Computed values

Within DFT-r2SCAN, the Al-terminated θ-CuAl2(110) / 8.2 N atoms per nm² / Al2-terminated θ-CuAl2(110) junction (listed from the bottom up, close-packed rows parallel) (remark: an idealized interface; a lower structure may exist) is found to have a minimum N-Al distance of 1.84 Å and a minimum N-Cu distance of 3.04 Å.